Calculated properties

When the reaction [C4H9S]* + ZrCl4 → Cl* + [C4H9S]ZrCl3* at a full inhibitor layer of butanethiol (bound by BuSH → C4H9S* + ½ H2; 6.1 per nm²), less one molecule per cell, on bare W(110) (1.48 nm² cell, gas at 10 Pa) is calculated with transition-state theory on rev-vdW-DF2//r2SCAN+rVV10 (remark: not checked against measurements; from a constrained structure, not a true saddle; the reference layer relaxed to a lower form; the top may be a constrained point on the way into the layer; with estimated vibrations), the Arrhenius activation energy of the reaction from the adsorbed state (250 °C) is 1.08 eV, the log10 of the rate constant of the reaction from the adsorbed state in s⁻¹ (250 °C) is 1.8, the log10 of the reverse rate constant in s⁻¹ (250 °C) is -4.7 and the log10 of the reaction probability per collision (250 °C) is -11.8.
We ran HSE06-D3(BJ)//r2SCAN+rVV10 on the reaction [C6H5N]H* + ZrCp(NMe2)3 → [C6H5N]Zr(C5H5)(NMe2)2* + HNMe2 (ZrCp(NMe2)3 = (cyclopentadienyl)tris(dimethylamido)zirconium) at a full inhibitor layer of aniline (bound by aniline + OH* → C6H6N* + H2O; 4.2 per nm²) on amorphous HfO2 with 6.7 OH/nm² (cell footprint 1.19 nm²) (remark: not checked against measurements; from a constrained structure, not a true saddle; one patch of a glass that a learned potential made) and found that its transition-state energy (relative to the separated reactants) is 2.89 eV and its activation barrier (from the adsorbed state) is 3.68 eV.
We ran RPBE//r2SCAN+rVV10 on the reaction C3H8ClSi* + H2O → SiMe3Cl + OH* at a full inhibitor layer of chlorotrimethylsilane (bound by SiMe3Cl → SiC3H8Cl* + ½ H2; 2.5 per nm²) on bare (0001) face of ruthenium (cell footprint 1.57 nm²) (remark: r2SCAN+rVV10 missed its lab check on layers' densities and losses; some of the layer's molecules broke further as it was packed) and found that its reaction energy (from the separated reactants to the separated products, with the surface annealed) is -1.45 eV.
We ran transition-state theory on rev-vdW-DF2//r2SCAN+rVV10 on the reaction Ru(tmm)(CO)3 → Ru(tmm)(CO)2* + CO* (Ru(tmm)(CO)3 = tricarbonyl(trimethylenemethane)ruthenium) at a full inhibitor layer of 1-octanethiol (bound by OctSH → C8H17S* + ½ H2; 5.6 per nm²), less one molecule per cell, on clean TiN(100) surface (cell footprint 1.78 nm², gas pressure set to 10 Pa) (remark: not checked against measurements; a higher saddle may lie on the way; from a constrained structure, not a true saddle; the reference layer relaxed to a lower form; with estimated vibrations) and found that its log10 of the reverse rate constant in s⁻¹ (250 °C) is 5.0.
We ran ωB97M-V//r2SCAN+rVV10 on the reaction Ge-H* + aniline → Ge-NHPh* + H2 on germanium (100) surface, 2×1 dimer reconstruction, with one hydrogen atom on each dimer atom (cell footprint 1.28 nm²) (remark: r2SCAN+rVV10 missed its lab check on barriers; a lower path may exist) and found that its activation barrier (from the adsorbed state) is 2.35 eV and its transition-state energy (relative to the separated reactants) is 1.88 eV.
We ran transition-state theory on rev-vdW-DF2//r2SCAN+rVV10 on dicarbonyl(cyclopentadienyl)(ethyl)ruthenium adsorbed on a full inhibitor layer of bis(dimethylamino)dimethylsilane (bound by SiMe2(NMe2)2 + H* → SiC4H12N* + C2H7N; 2.1 per nm²), less one molecule per cell, on amorphous SiO2 with 4.1 OH/nm² (cell footprint 1.45 nm²) (remark: not checked against measurements; one patch of a glass that a learned potential made; the reference layer relaxed to a lower form; the slab has a lower form; with estimated vibrations) and found that its Arrhenius activation energy of molecular desorption (250 °C) is 0.60 eV, its log10 of the rate constant of molecular desorption in s⁻¹ (150 °C) is 10.7, its log10 of the rate constant of molecular desorption in s⁻¹ (250 °C) is 12.1 and its log10 of the rate constant of molecular desorption in s⁻¹ (350 °C) is 13.0.
We ran r2SCAN+rVV10 on the reaction Ru(tmm)(CO)3 → Ru(tmm)(CO)2* + CO* (Ru(tmm)(CO)3 = tricarbonyl(trimethylenemethane)ruthenium) at a full inhibitor layer of (dimethylamino)trimethylsilane (bound by SiMe3(NMe2) → SiC5H14N* + ½ H2; 2.0 per nm²), less one molecule per cell, on bare (100) face of copper (cell footprint 1.01 nm²) (remark: not checked against measurements) and found that its transition-state energy (relative to the separated reactants) is -1.20 eV, its activation barrier (from the adsorbed state) is 0.30 eV, its shift of the transition-state energy by the inhibitor (inhibited less uninhibited surface, each at its best site) is 0.04 eV and its reaction energy (from the separated reactants to the adsorbed products) is -1.92 eV.